* GaAl₂Sb₃ in Cc: hybrid DFT (HSE06) formation energy from the elements -0.27 eV/atom
* PtSnTe in Pca2₁: DFT-LDA (remark: doubtful: it includes the strain energy of another functional's geometry) formation energy from the elements -0.56 eV/atom